PET-OMAD-S+D3(BJ) (machine-learned potential) predicts that B5P2AsSb2 (Imm2) (remark: without LO-TO splitting) has a maximum zone-center phonon frequency (no LO-TO splitting) of 734 cm-1.
SevenNet-0 (machine-learned potential) predicts that NiMgO3 (Pnma) (remark: without LO-TO splitting) has a maximum zone-center phonon frequency (no LO-TO splitting) of 464 cm-1.
r²SCAN predicts that Fe2YLaCGe2 (Cm) (remark: without LO-TO splitting) has a maximum zone-center phonon frequency (no LO-TO splitting) of 846 cm-1.
PET-OMat-S (machine-learned potential) predicts that VTi2Zr2N5 (I4mm) (remark: without LO-TO splitting) has a maximum zone-center phonon frequency (no LO-TO splitting) of 616 cm-1.
GGA-PBEsol gives Cr2Ti2C3N (R-3m) (remark: without LO-TO splitting) a maximum zone-center phonon frequency (no LO-TO splitting) of 715 cm-1.
PET-MAD-S 1.6 (machine-learned potential) predicts that TaNb2Mo5 (I4/mmm) (remark: without LO-TO splitting) has a maximum zone-center phonon frequency (no LO-TO splitting) of 234 cm-1.
MEAM (force field) gives Ni4CoFe2 (R3m) (remark: without LO-TO splitting) a maximum zone-center phonon frequency (no LO-TO splitting) of 298 cm-1.
GGA-PBEsol gives Mn2PbCl6 (P-31m) (remark: without LO-TO splitting) a maximum zone-center phonon frequency (no LO-TO splitting) of 255 cm-1.